First-principles data

Task: estimate the r²SCAN result for YbNiAl2 (Cmcm).
Answer: theoretical density 6.75 g/cm^3, formation energy with respect to competing phases -29 meV/atom, energy of cohesion 4.05 eV atom⁻¹ and DOS at the Fermi level 1.26 per eV per atom

Q: What does r²SCAN give for Rh5Pt4 (I4/mmm)?
A: The theoretical density is 16.58 g/cm^3, the formation energy with respect to competing phases is 5 meV/atom, the energy of cohesion is 5.57 eV atom⁻¹ and the DOS at the Fermi level is 1.60 per eV per atom.

Task: estimate the r²SCAN result for ordered Hf0.5Zr0.5C (R-3m).
Answer: theoretical density 9.54 g/cm^3, formation energy with respect to competing phases 2 meV/atom, energy of cohesion 7.86 eV atom⁻¹ and DOS at the Fermi level 0.12 per eV per atom

Q: What does r²SCAN give for ReCu63 (Fm-3m)?
A: The theoretical density is 9.44 g/cm^3, the formation energy with respect to competing phases is 33 meV/atom, the energy of cohesion is 3.92 eV atom⁻¹ and the DOS at the Fermi level is 0.35 per eV per atom.

Task: estimate the r²SCAN result for chalcopyrite BeSiAs2.
Answer: theoretical density 4.10 g/cm^3, formation energy with respect to competing phases -118 meV/atom and energy of cohesion 3.85 eV atom⁻¹

Q: What does r²SCAN give for Bi8In4CrNb3O28 (P1)?
A: The theoretical density is 7.66 g/cm^3, the formation energy with respect to competing phases is 35 meV/atom and the energy of cohesion is 4.83 eV atom⁻¹.

Q: What does r²SCAN give for PrCo2Ge2 (I4/mmm) (spin polarization neglected)?
A: The theoretical density is 8.10 g/cm^3 and the DOS at the Fermi level is 0.53 per eV per atom.

Q: What does r²SCAN give for Hg4SeS3 (P-43m)?
A: The theoretical density is 7.55 g/cm^3, the formation energy with respect to competing phases is 29 meV/atom, the energy of cohesion is 1.86 eV atom⁻¹ and the DOS at the Fermi level is 0.00 per eV per atom.

Q: What does HSE06 give for Pd6Ag2S (Fm-3m)?
A: The theoretical density is 10.21 g/cm^3 and the formation energy with respect to competing phases is -33 meV/atom.

Q: What does r²SCAN give for La2Sn2O7 (P-1)?
A: The theoretical density is 6.12 g/cm^3, the formation energy with respect to competing phases is 179 meV/atom and the energy of cohesion is 5.75 eV atom⁻¹.

Task: estimate the r²SCAN result for Ag16OsTa15O48 (R-3).
Answer: theoretical density 9.28 g/cm^3, formation energy with respect to competing phases 13 meV/atom, energy of cohesion 6.01 eV atom⁻¹ and DOS at the Fermi level 0.00 per eV per atom

Task: estimate the r²SCAN result for ZrGa4C4 (P-3m1).
Answer: theoretical density 6.20 g/cm^3, formation energy with respect to competing phases 362 meV/atom, energy of cohesion 5.15 eV atom⁻¹ and DOS at the Fermi level 0.11 per eV per atom